DFT results

HSE06+SOC predicts that conduction-band electrons in ordered Cs0.5Li0.5Br [P4/nmm] has a Seebeck coefficient S at T = 300 K and doping concentration 1e+18 cm⁻³ of -360 μV K⁻¹, a Seebeck coefficient S at T = 300 K and doping concentration 1e+19 cm⁻³ of -174 μV K⁻¹ and a Seebeck coefficient S at T = 300 K and doping concentration 1e+20 cm⁻³ of -50 μV K⁻¹. HSE06+SOC predicts that conduction-band electrons in ordered CdGeAs1.5P0.5 [C2] has a Seebeck coefficient S at T = 300 K and doping concentration 1e+18 cm⁻³ of -152 μV K⁻¹ and a Seebeck coefficient S at T = 300 K and doping concentration 1e+19 cm⁻³ of -46 μV K⁻¹. HSE06+SOC predicts that free holes in CaC2O2N2 (calcium cyanate) [R3c] has a Seebeck coefficient S at T = 300 K and doping concentration 1e+18 cm⁻³ of 766 μV K⁻¹, a Seebeck coefficient S at T = 300 K and doping concentration 1e+19 cm⁻³ of 567 μV K⁻¹, a Seebeck coefficient S at T = 300 K and doping concentration 1e+20 cm⁻³ of 369 μV K⁻¹ and a Seebeck coefficient S at T = 300 K and doping concentration 1e+21 cm⁻³ of 170 μV K⁻¹. r²SCAN+SOC gives holes in HgGeS [P3m1] (remark: The undoped crystal's own electrons and holes change the coefficient by 10 μV/K or more up to 10¹⁸ per cm³ at 600 K and up to 10¹⁹ at 900 K, and the second set's often at heavier doping and lower temperature too. Those values hang on the gap, and on giving electrons and holes the same relaxation time. r2SCAN usually makes a gap too narrow. HSE06 gives these bands a gap of 0.94 eV) a Seebeck coefficient S at T = 300 K and doping concentration 1e+18 cm⁻³ of 576 μV K⁻¹, a Seebeck coefficient S at T = 300 K and doping concentration 1e+19 cm⁻³ of 378 μV K⁻¹, a Seebeck coefficient S at T = 300 K and doping concentration 1e+20 cm⁻³ of 182 μV K⁻¹ and a Seebeck coefficient S at T = 300 K and doping concentration 1e+21 cm⁻³ of 56 μV K⁻¹. r²SCAN+SOC gives conduction-band electrons in Cd4BeS5 [I-4] a Seebeck coefficient S at T = 300 K and doping concentration 1e+18 cm⁻³ of -286 μV K⁻¹, a Seebeck coefficient S at T = 300 K and doping concentration 1e+19 cm⁻³ of -116 μV K⁻¹ and a Seebeck coefficient S at T = 300 K and doping concentration 1e+20 cm⁻³ of -31 μV K⁻¹. HSE06+SOC gives conduction-band electrons in CdAl4P4Se [R3m] a Seebeck coefficient S at T = 300 K and doping concentration 1e+18 cm⁻³ of -471 μV K⁻¹, a Seebeck coefficient S at T = 300 K and doping concentration 1e+19 cm⁻³ of -277 μV K⁻¹, a Seebeck coefficient S at T = 300 K and doping concentration 1e+20 cm⁻³ of -110 μV K⁻¹ and a Seebeck coefficient S at T = 300 K and doping concentration 1e+21 cm⁻³ of -22 μV K⁻¹. HSE06+SOC gives conduction-band electrons in SrV2O6 (strontium metavanadate) [P-31m] a Seebeck coefficient S at T = 300 K and doping concentration 1e+18 cm⁻³ of -700 μV K⁻¹, a Seebeck coefficient S at T = 300 K and doping concentration 1e+19 cm⁻³ of -502 μV K⁻¹, a Seebeck coefficient S at T = 300 K and doping concentration 1e+20 cm⁻³ of -303 μV K⁻¹ and a Seebeck coefficient S at T = 300 K and doping concentration 1e+21 cm⁻³ of -110 μV K⁻¹. HSE06+SOC gives free holes in Ba3MoO6 [C2/m] a Seebeck coefficient S at T = 300 K and doping concentration 1e+18 cm⁻³ of 575 μV K⁻¹, a Seebeck coefficient S at T = 300 K and doping concentration 1e+19 cm⁻³ of 378 μV K⁻¹, a Seebeck coefficient S at T = 300 K and doping concentration 1e+20 cm⁻³ of 190 μV K⁻¹ and a Seebeck coefficient S at T = 300 K and doping concentration 1e+21 cm⁻³ of 73 μV K⁻¹. r²SCAN+SOC predicts that free holes in BaRh2Si9 [C2/c] (remark: The undoped crystal's own electrons and holes change the coefficient by 10 μV/K or more up to 10¹⁹ per cm³ at 300 K, up to 10²⁰ at 600 K and up to 10²⁰ at 900 K, and the second set's often at heavier doping and lower temperature too. Those values hang on the gap, and on giving electrons and holes the same relaxation time. HSE06 gives these bands a gap of 0.33 eV) has a Seebeck coefficient S at T = 300 K and doping concentration 1e+18 cm⁻³ of 203 μV K⁻¹, a Seebeck coefficient S at T = 300 K and doping concentration 1e+19 cm⁻³ of 293 μV K⁻¹, a Seebeck coefficient S at T = 300 K and doping concentration 1e+20 cm⁻³ of 161 μV K⁻¹ and a Seebeck coefficient S at T = 300 K and doping concentration 1e+21 cm⁻³ of 57 μV K⁻¹. r²SCAN+SOC predicts that free holes in (H3O)2ZrF6 [C2/c] (remark: The holes are so heavy that they may hop rather than move in bands, which the calculation assumes) has a Seebeck coefficient S at T = 300 K and doping concentration 1e+18 cm⁻³ of 844 μV K⁻¹, a Seebeck coefficient S at T = 300 K and doping concentration 1e+19 cm⁻³ of 645 μV K⁻¹, a Seebeck coefficient S at T = 300 K and doping concentration 1e+20 cm⁻³ of 447 μV K⁻¹ and a Seebeck coefficient S at T = 300 K and doping concentration 1e+21 cm⁻³ of 247 μV K⁻¹. r²SCAN+SOC predicts that conduction-band electrons in ScOCl (scandium oxychloride) [Pmmn] has a Seebeck coefficient S at T = 300 K and doping concentration 1e+18 cm⁻³ of -649 μV K⁻¹, a Seebeck coefficient S at T = 300 K and doping concentration 1e+19 cm⁻³ of -451 μV K⁻¹, a Seebeck coefficient S at T = 300 K and doping concentration 1e+20 cm⁻³ of -256 μV K⁻¹ and a Seebeck coefficient S at T = 300 K and doping concentration 1e+21 cm⁻³ of -108 μV K⁻¹. r²SCAN+SOC gives conduction-band electrons in SrGeO3 (strontium germanate) [C2/c] a Seebeck coefficient S at T = 300 K and doping concentration 1e+18 cm⁻³ of -384 μV K⁻¹, a Seebeck coefficient S at T = 300 K and doping concentration 1e+19 cm⁻³ of -195 μV K⁻¹ and a Seebeck coefficient S at T = 300 K and doping concentration 1e+20 cm⁻³ of -60 μV K⁻¹. r²SCAN+SOC predicts that conduction-band electrons in ScSe2 [C2/m] has a Seebeck coefficient S at T = 300 K and doping concentration 1e+18 cm⁻³ of -558 μV K⁻¹, a Seebeck coefficient S at T = 300 K and doping concentration 1e+19 cm⁻³ of -361 μV K⁻¹, a Seebeck coefficient S at T = 300 K and doping concentration 1e+20 cm⁻³ of -175 μV K⁻¹ and a Seebeck coefficient S at T = 300 K and doping concentration 1e+21 cm⁻³ of -41 μV K⁻¹. HSE06+SOC predicts that free holes in Mg2Nb2O7 [P-1] has a Seebeck coefficient S at T = 300 K and doping concentration 1e+18 cm⁻³ of 673 μV K⁻¹, a Seebeck coefficient S at T = 300 K and doping concentration 1e+19 cm⁻³ of 475 μV K⁻¹, a Seebeck coefficient S at T = 300 K and doping concentration 1e+20 cm⁻³ of 282 μV K⁻¹ and a Seebeck coefficient S at T = 300 K and doping concentration 1e+21 cm⁻³ of 126 μV K⁻¹. r²SCAN+SOC gives free holes in YCuZnAs2 [P3m1] (remark: The undoped crystal's own electrons and holes change the coefficient by 10 μV/K or more up to 10¹⁸ per cm³ at 300 K, up to 10¹⁹ at 600 K and up to 10²⁰ at 900 K, and the second set's often at heavier doping and lower temperature too. Those values hang on the gap, and on giving electrons and holes the same relaxation time. r2SCAN usually makes a gap too narrow. HSE06 gives these bands a gap of 0.37 eV) a Seebeck coefficient S at T = 300 K and doping concentration 1e+18 cm⁻³ of 183 μV K⁻¹, a Seebeck coefficient S at T = 300 K and doping concentration 1e+19 cm⁻³ of 152 μV K⁻¹ and a Seebeck coefficient S at T = 300 K and doping concentration 1e+20 cm⁻³ of 68 μV K⁻¹. HSE06+SOC predicts that conduction-band electrons in SrGe4O9 [P321] has a Seebeck coefficient S at T = 300 K and doping concentration 1e+18 cm⁻³ of -369 μV K⁻¹, a Seebeck coefficient S at T = 300 K and doping concentration 1e+19 cm⁻³ of -182 μV K⁻¹ and a Seebeck coefficient S at T = 300 K and doping concentration 1e+20 cm⁻³ of -52 μV K⁻¹. HSE06+SOC gives free holes in Ba2SiSe4 [P2_1/m] a Seebeck coefficient S at T = 300 K and doping concentration 1e+18 cm⁻³ of 528 μV K⁻¹, a Seebeck coefficient S at T = 300 K and doping concentration 1e+19 cm⁻³ of 332 μV K⁻¹, a Seebeck coefficient S at T = 300 K and doping concentration 1e+20 cm⁻³ of 159 μV K⁻¹ and a Seebeck coefficient S at T = 300 K and doping concentration 1e+21 cm⁻³ of 37 μV K⁻¹. r²SCAN+SOC gives electrons in YbAuSb [P63mc] (remark: The undoped crystal's own electrons and holes change the coefficient by 10 μV/K or more up to 10²¹ per cm³ at 300 K, up to 10²¹ at 600 K and up to 10²¹ at 900 K, and the second set's often at heavier doping and lower temperature too. Those values hang on the overlap, and on giving electrons and holes the same relaxation time. r2SCAN can close a real gap) a Seebeck coefficient S at T = 300 K and doping concentration 1e+18 cm⁻³ of -61 μV K⁻¹, a Seebeck coefficient S at T = 300 K and doping concentration 1e+19 cm⁻³ of -61 μV K⁻¹, a Seebeck coefficient S at T = 300 K and doping concentration 1e+20 cm⁻³ of -62 μV K⁻¹ and a Seebeck coefficient S at T = 300 K and doping concentration 1e+21 cm⁻³ of -55 μV K⁻¹. HSE06+SOC gives holes in Ca2P2O7·2H2O [P-1] (remark: The holes are so heavy that they may hop rather than move in bands, which the calculation assumes) a Seebeck coefficient S at T = 300 K and doping concentration 1e+18 cm⁻³ of 749 μV K⁻¹, a Seebeck coefficient S at T = 300 K and doping concentration 1e+19 cm⁻³ of 550 μV K⁻¹, a Seebeck coefficient S at T = 300 K and doping concentration 1e+20 cm⁻³ of 352 μV K⁻¹ and a Seebeck coefficient S at T = 300 K and doping concentration 1e+21 cm⁻³ of 153 μV K⁻¹. r²SCAN+SOC predicts that conduction-band electrons in TbPdAs [Pnma] (remark: The undoped crystal's own electrons and holes change the coefficient by 10 μV/K or more up to 10¹⁹ per cm³ at 300 K, up to 10²⁰ at 600 K and up to 10²⁰ at 900 K, and the second set's often at heavier doping and lower temperature too. Those values hang on the overlap, and on giving electrons and holes the same relaxation time. r2SCAN can close a real gap. In the DFT code and without spin-orbit coupling, HSE06 gives these bands no gap) has a Seebeck coefficient S at T = 300 K and doping concentration 1e+18 cm⁻³ of -2 μV K⁻¹, a Seebeck coefficient S at T = 300 K and doping concentration 1e+19 cm⁻³ of -65 μV K⁻¹, a Seebeck coefficient S at T = 300 K and doping concentration 1e+20 cm⁻³ of -112 μV K⁻¹ and a Seebeck coefficient S at T = 300 K and doping concentration 1e+21 cm⁻³ of -48 μV K⁻¹. r²SCAN+SOC predicts that conduction-band electrons in Ge3Sb2O9 [P6_3/m] has a Seebeck coefficient S at T = 300 K and doping concentration 1e+18 cm⁻³ of -586 μV K⁻¹, a Seebeck coefficient S at T = 300 K and doping concentration 1e+19 cm⁻³ of -389 μV K⁻¹, a Seebeck coefficient S at T = 300 K and doping concentration 1e+20 cm⁻³ of -199 μV K⁻¹ and a Seebeck coefficient S at T = 300 K and doping concentration 1e+21 cm⁻³ of -52 μV K⁻¹. r²SCAN+SOC gives electrons in Cu2MoSe4 [I-42m] (remark: The undoped crystal's own electrons and holes change the coefficient by 10 μV/K or more up to 10¹⁹ per cm³ at 900 K, and the second set's often at heavier doping and lower temperature too. Those values hang on the gap, and on giving electrons and holes the same relaxation time. r2SCAN usually makes a gap too narrow. HSE06 gives these bands a gap of 1.51 eV) a Seebeck coefficient S at T = 300 K and doping concentration 1e+18 cm⁻³ of -628 μV K⁻¹, a Seebeck coefficient S at T = 300 K and doping concentration 1e+19 cm⁻³ of -431 μV K⁻¹, a Seebeck coefficient S at T = 300 K and doping concentration 1e+20 cm⁻³ of -245 μV K⁻¹ and a Seebeck coefficient S at T = 300 K and doping concentration 1e+21 cm⁻³ of -95 μV K⁻¹. HSE06+SOC predicts that conduction-band electrons in ordered Hf0.5Ti0.5S2 [P2/m] has a Seebeck coefficient S at T = 300 K and doping concentration 1e+18 cm⁻³ of -562 μV K⁻¹, a Seebeck coefficient S at T = 300 K and doping concentration 1e+19 cm⁻³ of -366 μV K⁻¹, a Seebeck coefficient S at T = 300 K and doping concentration 1e+20 cm⁻³ of -189 μV K⁻¹ and a Seebeck coefficient S at T = 300 K and doping concentration 1e+21 cm⁻³ of -81 μV K⁻¹. HSE06+SOC predicts that conduction-band electrons in ordered MgSe0.5S0.5 [I-42d] has a Seebeck coefficient S at T = 300 K and doping concentration 1e+18 cm⁻³ of -308 μV K⁻¹, a Seebeck coefficient S at T = 300 K and doping concentration 1e+19 cm⁻³ of -131 μV K⁻¹ and a Seebeck coefficient S at T = 300 K and doping concentration 1e+20 cm⁻³ of -34 μV K⁻¹.